Ta2In3 (P4/m) / BLYP / average DOS within approximately ±0.2 eV of the Fermi level: 0.614 states/eV per atom
tetragonal In3Cd2RhCe (P-4m2), (100) plane strained biaxially by +1% / PET-OMat-S (machine-learned potential) / cell volume per atom: 24.2 Å3/atom
monoclinic ordered ZnGe0.5Si0.5N2 (Pc), [001] axis strained uniaxially by -1% / SevenNet-0 (machine-learned potential) / cell volume per atom: 11.1 Å3/atom
tetragonal Ru2LuSi2 (I4/mmm) / SevenNet-0 (machine-learned potential) / lowest zone-centre optic mode frequency (negative when imaginary): 67.42 cm-1